Calculated properties

[r²SCAN+rVV10] amorphous Al50Si50 oxide (remark: a learned potential made the glass; this method failed its lab check; its conductivities tend to be low): Allen–Feldman thermal conductivity κAF at 300 K = 1.02 W/(m K), thermal diffusivity α at 300 K = 0.520 mm²/s